Simulation summary

1. pristine TiN(100), reaction WF6 → WF5* + F*, lateral cell area: 1.16 nm²: rev-vdW-DF2//r²SCAN+rVV10 (remark: not checked against measurements; the path was followed in a higher electronic state) adsorbed-product state energy with respect to the isolated reactants -4.08 eV
2. reaction of adsorbed cyclo[C(CHC)CHCCHCHCH] with adsorbed O to adsorbed cyclo[C(CHC)CCCHCHCH] and OH on Ru(10-11): rev-vdW-DF2 (remark: not checked against measurements) ΔE_rxn (species adsorbed separately) 0.41 eV
3. Si(111) surface with each topmost Si atom bonded to one H atom, etch step (*Si)SiHCl2 → *SiH + SiCl2(g) (SiCl2 leaving), periodic slab with a lateral area of 1.15 nm²: rev-vdW-DF2//r²SCAN+rVV10 (remark: r2SCAN+rVV10 missed its lab check on desorption) reaction energy ΔE with the products at infinite separation 1.75 eV, desorption energy E_des of the volatile product 0.35 eV
4. Al(CH3) + H → Al + CH4 (all species adsorbed on Al-terminated Al3Ta(110)): rev-vdW-DF2 (remark: this method puts whole depositions too far uphill) ΔE_rxn (species adsorbed separately) -0.59 eV
5. elementary step CH3NCH2* → CH3NCH* + H* at the Si/Ti-terminated (0001) surface of Ti5Si3: optB88-vdW//rev-vdW-DF2 (remark: not checked against measurements; the program warned about an electronic state) ΔE_rxn (species adsorbed separately) -1.52 eV
6. (110) surface of molybdenum carrying 0.9 F per nm² on the terrace, etch step *MoOF3 + *F → MoOF4(g) (the Mo is an adatom, and takes F from the terrace), lateral cell area of 1.12 nm²: RPBE//r²SCAN+rVV10 (remark: not checked against measurements) ΔEr to the lowest-energy adsorbed product found 0.48 eV
7. OH-covered a-SiO2 with 4.1 OH nm⁻², reaction O-SiH2(NHtBu)* + H2O → O-SiH2(OH)* + tBuNH2 (co-reactant's ligand exchange; following O-H* + SiH2(NHtBu)2 → O-SiH2(NHtBu)* + tBuNH2; the grafted Si is bonded to one O of the surface), 1.45 nm² slab cell: HSE06-D3(BJ)//r²SCAN+rVV10 (remark: not checked against measurements; one patch of a glass that a learned potential made; the by-product is still bonded) pre-desorption reaction energy, from separated reactants to adsorbed products -0.32 eV, desorption energy E_des (gaseous product) 0.19 eV
8. the reaction cyclo[CCCHCHCH]* → CCHCHCHC* on Mo/Si-terminated tetragonal MoSi2(110): RPBE//rev-vdW-DF2 (remark: not checked against measurements) ΔE_rxn (species adsorbed separately) 0.42 eV
9. 4H-polytype SiC(11-20) otherwise covered by H, reaction BH2* → BH* + H* (decomposition of an adsorbed fragment; the group's H moves to a surface C atom that is bonded to its site) at two bonded surface atoms (Si-BH2 and bare C), 1.07 nm² slab cell: r²SCAN+rVV10 (remark: not checked against measurements; other bonds change too; the initial surface has a lower form; the surface rearranged as it relaxed) reaction energy, E(products) − E(reactants) -0.03 eV
10. bare Cu(111), reaction [C6H6N]* + RuCp2 → C5H5* + [C6H6N]Ru(C5H5) (RuCp2 = bis(cyclopentadienyl)ruthenium) at a full inhibitor layer of aniline (bound by aniline → C6H6N* + ½ H2; 5.4 per nm²), 1.48 nm² cell: r²SCAN+rVV10 (remark: not checked against measurements; a surface atom is drawn up, over an unknown barrier) ΔE, separated reactants → separated products 3.81 eV
11. surface reaction CO(ads) → C(ads) + O(ads) on Rh(111) with CO preadsorbed at a coverage of 6.0 nm⁻², simulation cell of 1.01 nm² in the surface plane: rev-vdW-DF2 (remark: not checked against measurements) ΔE_rxn (species adsorbed separately) 1.35 eV
12. loss of one H atom from adsorbed CH2C(CH2)O to the Ir(111) surface, leaving CH2C(CH)O* and H*: r²SCAN+rVV10//rev-vdW-DF2 (remark: not checked against measurements) ΔE_rxn (species adsorbed separately) 0.67 eV
13. pristine W(110), reaction Mo(CO)6 → Mo(CO)5* + CO* at a full inhibitor layer of trichloro(propyl)silane (bound by Si(nPr)Cl3 → SiC3H7* + 3 Cl*; 1.3 per nm²), lateral cell area: 1.48 nm²: optB88-vdW//r²SCAN+rVV10 (remark: not checked against measurements; the inhibitors move aside, over an unknown barrier) adsorbed-product state energy with respect to the isolated reactants -2.88 eV
14. reaction AlH2(Cp)* → AlH(Cp)* + H* on Al-terminated θ-CuAl2(001): rev-vdW-DF2 (remark: this method puts whole depositions too far uphill) ΔE_rxn (species adsorbed separately) 0.18 eV
15. hydroxylated α-Al2O3(0001) surface (15.3 bridging OH nm⁻²), reaction O-H* + O-SiMe2(NMe2)* → (O)2SiMe2* + HNMe2 (later ligand exchange; following O-H* + SiMe2(NMe2)2 → O-SiMe2(NMe2)* + HNMe2; the grafted Si is bonded to one O of the surface), 1.37 nm² slab cell: ωB97M-V//r²SCAN+rVV10 (remark: not checked against measurements) ΔE_rxn (separated products) 0.50 eV, reaction energy ΔE before by-product desorption, products adsorbed 0.04 eV, desorption energy E_des (gaseous product) 0.46 eV
16. splitting of chemisorbed SiClCH2CHCH2 into adsorbed SiCH2CHCH2 and a chlorine adatom on Si-terminated NiSi2(111): optB88-vdW//rev-vdW-DF2 (remark: not checked against measurements) ΔE_rxn (species adsorbed separately) -0.06 eV